Simulation summary

1. Cl-terminated monoclinic HfO2(-111) (2.3 terminal and 6.9 bridging Cl nm⁻²), MoF6 adsorbed, 1.31 nm² cell, gas at 10 Pa: transition-state theory on optB88-vdW//r2SCAN+rVV10 (remark: not checked against measurements; includes the strain of a crowded layer) log10 θ_mol,eq (fractional, non-reactive) at 250 °C -8.5
2. W (110), bare, MoF6 adsorbed on a full inhibitor layer of butanethiol (bound by BuSH → C4H9S* + ½ H2; 6.1 per nm²), 1.48 nm² cell, gas at 10 Pa: transition-state theory on optB88-vdW//r2SCAN+rVV10 (remark: not checked against measurements; each molecule is taken to wait as the bound ion; the adsorbed precursor is ionized, so this holds only at about one per cell; with estimated vibrations) log10 θ_mol,eq (fractional, non-reactive) at 400 °C -0.7
3. β-Si3N4(0001) terminated with 6.0 Cl/nm² and 6.0 NH/nm², tetrakis(ethylmethylamido)hafnium adsorbed, 1.50 nm² cell, gas at 10 Pa: transition-state theory on rev-vdW-DF2//r2SCAN+rVV10 (remark: not checked against measurements) log10 θ_mol,eq (fractional, non-reactive) at 250 °C -9.9
4. Mo (110), bare, H2 adsorbed on a full inhibitor layer of pivalic acid (bound by tBuCOOH → C5H9O* + O* + ½ H2; 2.6 per nm²), 1.54 nm² cell, gas at 10 Pa: transition-state theory on rev-vdW-DF2//r2SCAN+rVV10 (remark: r2SCAN+rVV10 missed its lab check on layers' densities and losses) log10 θ_mol,eq (fractional, non-reactive) at 250 °C -8.0
5. bare Pt(111), H2O adsorbed on a full inhibitor layer of pyridine (bound by pyridine → C5H4N* + ½ H2; 4.2 per nm²), 1.67 nm² cell, gas at 10 Pa: transition-state theory on rev-vdW-DF2//r2SCAN+rVV10 (remark: r2SCAN+rVV10 missed its lab check on layers' densities and losses) log10 θ_mol,eq (fractional, non-reactive) at 250 °C -8.4
6. Ru (0001), bare, (tert-butylimido)tris(dimethylamido)tantalum adsorbed on a full inhibitor layer of butanethiol (bound by BuSH → C4H9S* + ½ H2; 5.7 per nm²), less one molecule per cell,, 1.57 nm² cell, gas at 10 Pa: transition-state theory on rev-vdW-DF2//r2SCAN+rVV10 (remark: not checked against measurements; with estimated vibrations) log10 θ_mol,eq (fractional, non-reactive) at 250 °C -10.4
7. Cu (111), bare, bis(ethylcyclopentadienyl)ruthenium adsorbed on a full inhibitor layer of imidazole (bound by imidazole → C3H3N2* + ½ H2; 6.1 per nm²), 1.48 nm² cell, gas at 10 Pa: transition-state theory on optB88-vdW//r2SCAN+rVV10 (remark: not checked against measurements; with estimated vibrations) log10 θ_mol,eq (fractional, non-reactive) at 250 °C -7.1
8. bare TiN(100), MoO2Cl2 adsorbed on a full inhibitor layer of pyrrole (bound by pyrrole → C4H4N* + ½ H2; 3.9 per nm²), less one molecule per cell,, 1.78 nm² cell, gas at 10 Pa: transition-state theory on rev-vdW-DF2//r2SCAN+rVV10 (remark: not checked against measurements; with estimated vibrations) log10 θ_mol,eq (fractional, non-reactive) at 400 °C 0.0
9. OH-covered wurtzite CoO(0001) (5.7 bridging OH/nm²) as a model for the native oxide on Co, dicarbonyl(cyclopentadienyl)(ethyl)ruthenium adsorbed, 1.40 nm² cell, gas at 10 Pa: transition-state theory on r2SCAN+rVV10 (remark: not checked against measurements) log10 θ_mol,eq (fractional, non-reactive) at 250 °C -6.1
10. bare Co(0001), bis(ethylcyclopentadienyl)ruthenium adsorbed on a full inhibitor layer of butylphosphonic acid (bound by BuPO3H2 → PC4H10O3* + ½ H2; 5.4 per nm²), 1.47 nm² cell, gas at 10 Pa: transition-state theory on optB88-vdW//r2SCAN+rVV10 (remark: not checked against measurements; with estimated vibrations) log10 θ_mol,eq (fractional, non-reactive) at 250 °C -8.8
11. a-SiO2 surface terminated by 4.1 Si-CH3 nm⁻², tetrakis(ethylmethylamido)hafnium adsorbed, 1.45 nm² cell, gas at 10 Pa: transition-state theory on rev-vdW-DF2//r2SCAN+rVV10 (remark: not checked against measurements; one patch of a glass that a learned potential made; the slab may have a lower form) log10 θ_mol,eq (fractional, non-reactive) at 250 °C -8.8
12. hydroxylated rutile SnO2(110), with 4.7 terminal OH and 4.7 bridging OH per nm², MoO2Cl2 adsorbed, 1.29 nm² cell, gas at 10 Pa: transition-state theory on rev-vdW-DF2//r2SCAN+rVV10 (remark: not checked against measurements; sensitive to the slab's thickness) log10 θ_mol,eq (fractional, non-reactive) at 250 °C -7.9